Calculated properties

compound & symmetry & system & functional & result \\
\hline
Ag3SbO4 & P4_122, No. 91 & - & HSE & computed minimum vertical gap between the valence and conduction bands 1.45 eV; ρ 7.48 g/cm³; energy relative to competing phases 20 meV per atom \\
CdMgSe2 & P-4m2, No. 115 & - & r2SCAN+rVV10 & r2SCAN Boltzmann-transport lattice thermal conductivity κl along the best-conducting direction at 300 K 7.21 W/m-K \\
NiAs2O6 & P-31m, No. 162 & (0001) surface plane & r²SCAN & valence band maximum below the vacuum level 6.6 eV \\
Al5Se8 & F-43m, No. 216 & - & Meep, on r2SCAN+rVV10 & ER of the wire-grid polarizer (WGP) at 193 nm 28.0 dB; wire grid polarizer transmission (193 nm) 30 % \\